| Compound | Case | Functional | Remark | Result |
|---|---|---|---|---|
| H₂ on the bare (110) surface of rutile TiO₂ | coverage 0.87 per nm², intact | HSE06-D3//r²SCAN+rVV10 | depends on the slab's thickness | electronic adsorption energy ΔE_ads, exothermic negative -0.21 eV |
| clean InP(110) slab | reaction H2S(g) → SH* + H* (dissociative adsorption; SH goes to the In atom and H to the P atom) at two top atoms that face each other across a trough (bare In and bare P), 1.47 nm² cell | r²SCAN+rVV10 | - | new S-In bond length in the product 2.47 Å; new H-P bond length in the product 1.42 Å |
| AlH(CH3)I adsorbed on Al/Cu-terminated θ-CuAl2(101) | - | r²SCAN+rVV10//rev-vdW-DF2 | the same calculation in rev-vdW-DF2 missed its lab check on binding energies | ΔG_ads (harmonic approximation, 200 °C, 10 Pa) -0.59 eV; ΔG_ads (harmonic approximation, 300 °C, 10 Pa) -0.32 eV; ΔG_ads (harmonic approximation, 400 °C, 10 Pa) -0.05 eV |
| a-In-Ga-O (cation ratio In:Ga = 1:2) | H that isn't a hydroxyl's at an O vacancy holding one H (charge 0; with one electron trapped on metals) | HSE06 on r²SCAN geometries | not checked against measurements; a learned potential made the glass; such forms are almost never the stable ones; some sites may ionize in a larger cell; some sites have a separate and much higher structure than the next lower charge's | isotropic ¹H hfcc, average of the 8 sites where it's bound to 1 In and 1 Ga 46 MHz |
| dissociation of adsorbed Cu(CH₃NC(CH₃)NCH₂) into adsorbed Cu and adsorbed CH₃NC(CH₃)NCH₂ on the Al/Cu-terminated (001) surface of η2-CuAl, indexed with b < c < a | - | RPBE//rev-vdW-DF2 | - | reaction barrier measured from the adsorbed reactant 0.51 eV |
| amorphous In-Zn oxide (In:Zn = 1:2) | Zn atom (bonded to 4 O; 3.12 Å from the defect) at an O vacancy with two H 4.3 Å away (charge 0; as two H on metals; the missing O was bonded to 4 In; the metals nearest to the vacant site are In at 2.2 Å, In at 2.7 Å, In at 2.7 Å, In at 2.9 Å and Zn at 3.0 Å) | LAK on r²SCAN geometries | such values missed their lab check; a learned potential made the glass; includes a lasting rearrangement of the glass | ⁶⁷Zn quadrupole coupling constant (C_Q) 40.9 MHz |
| gas-phase formation of Ta(CH₃)₅ and Al(CH₃)₂Cl from Ta(CH₃)₄Cl and Al(CH₃)₃ via ligand exchange | - | collision-limit rate theory on CCSD(T)//ωB97X-D3(BJ) | not checked against measurements; no saddle was found, and the real rate may be far lower | log10 of an upper bound on the high-pressure-limit rate coefficient in cm³ molecule⁻¹ s⁻¹ at 100 °C -11.6; log10 of an upper bound on the high-pressure-limit rate coefficient in cm³ molecule⁻¹ s⁻¹ at 200 °C -11.0; log10 of an upper bound on the high-pressure-limit rate coefficient in cm³ molecule⁻¹ s⁻¹ at 300 °C -10.7; log10 of an upper bound on the high-pressure-limit rate coefficient in cm³ molecule⁻¹ s⁻¹ at 400 °C -10.4 |
| INT2 of the aqueous Br₂ oxidation of the In-N bond in the InCl₂(H₂O)-NH₂ cluster model of InN | 3 further explicit waters, etchant at 1 mol/L, multistep oxidation; at this point: with the bond whole and no new group other than water on the metal after the oxidant has split | B3LYP-D4/C-PCM | - | d(In–N) for the bond to the leaving group 2.332 Å |
| decomposition of SiCl₄* to SiCl₃* + Cl* on Ru/Si-terminated RuSi(110) in the CsCl structure type, preloaded with 12.3 F/nm² | 0.97 nm² cell | rev-vdW-DF2 | this method missed its lab check on clean surfaces' barriers; the layer has a lower arrangement that the search missed; the surface itself rearranges; counts from the reactant's rearranged layer; the top may be too high, as its layer is in a higher form than the reactant's; may include a further rebuilding of the surface; only an estimate, as no saddle converged; DFT didn't follow the whole path; the clean surface's value is doubtful; it binds differently on the clean surface | ΔΔE_TS (covered − clean, each vs. gas phase) 2.75 eV |
| HfSiO4 on Si(001) | O atom (bonded to 1 Si at 1.67 Å and 2 Hf at 2.11 to 2.30 Å; 5.2 Å from the defect's centre; 3.2 Å into the amorphous HfSiO4 from the interface) at an O vacancy (charge +2; 2.8 Å into the amorphous HfSiO4 from the interface) in a stack | HSE06 ΔSCF | atoms' shifts narrowly missed their lab check; one small model of the interface | O 1s core-level shift relative to the same atom in the defect-free structure 1.72 eV |
| elementary step Rh(CH₂CHCH₂)(CO)₂* → Rh(CH₂CHCH₂)(CO)* + CO* on Rh(111) at an H precoverage of 9.9 nm⁻² | 1.01 nm² cell | harmonic transition-state theory on rev-vdW-DF2 | this method missed its lab check on clean surfaces' barriers; may be too fast, as any rise to the separated fragments isn't counted | log10(k1/s⁻¹), forward step, T = 200 °C 10.7; log10(k1/s⁻¹), forward step, T = 300 °C 11.0; log10(k1/s⁻¹), forward step, T = 400 °C 11.3; log10 γ (reaction probability per gas-phase collision with the surface, no blocking by the layer, 300 °C) 0.0 |
| alpha-germanium selenide | I on the Se site, with the pure elements as reservoirs | r²SCAN+rVV10 with HSE06 band edges | not checked against measurements | formation energy with the Fermi level at midgap 0.92 eV; equilibrium charge state for a mid-gap Fermi level 1 e |
| a-In-Zn-O (cation ratio In:Zn = 1:5) | Zn atom (neighbours O at 1.95, 1.97, 2.06 and 2.16 Å; nearest metal Zn at 2.55 Å; 3.5 Å from the defect) at an O vacancy holding one H (charge 0; as H on metal; the missing O was bonded to 1 In and 3 Zn; nearest metals Zn at 1.7 Å, Zn at 2.0 Å, Zn at 2.2 Å, In at 2.7 Å and Zn at 3.2 Å) | HSE06 on r²SCAN geometries | not checked against measurements; a learned potential made the glass; the isotropic part lacks core polarization | A_iso(⁶⁷Zn) 27.4 MHz; ⁶⁷Zn hyperfine tensor eigenvalue closest to zero 21.7 MHz; ⁶⁷Zn hyperfine principal value (intermediate in magnitude) 25.9 MHz; principal ⁶⁷Zn hyperfine coupling constant of largest magnitude 34.4 MHz |
| germanium (100) surface in the 2×1 reconstruction with one fluorine atom at each end of every dimer | etch step (*Ge)2(*GeF)GeF + H2O(g) + H2O(g) → (*Ge)2(*GeF)Ge(OH) + HF(g) + H2O(g) (H2O replacing F, with a second H2O as the proton's relay), 1.28 nm² cell | rev-vdW-DF2//r²SCAN+rVV10 | not checked against measurements | total binding energy of the two coadsorbed reactants relative to the free molecules and surface (negative if bound) -1.37 eV; energy of reaction for infinitely separated reactants and products 0.15 eV; reaction energy before product desorption (relative to isolated reactants) -1.22 eV; desorption energy E_des of both gas-phase products 1.37 eV |
| wurtzite gallium nitride | N self-interstitial paired with Sc on the Ga site, charge 0, C1 but nearly Cs symmetry, local vibrational mode: the highest of 3, mainly a stretch of N-N | PBEsol at r²SCAN's lattice | - | harmonic wavenumber 1283 cm-1 |
| uncovered (111) face of palladium | Si atom (in ClSi; bonded to Cl, and to 3 Pd of the surface) of reacted Si2Cl6 (split into Cl3Si (on Pd), 2 × Cl (on Pd) and ClSi (on Pd)), coverage 0.95 per nm² | PBEsol ΔSCF on r²SCAN+rVV10 geometries | its lab check passed, but had no case like this; other products may be lower | Si 2p3/2 binding energy (referenced to the Fermi level, calibrated to one measured line) 100.11 eV |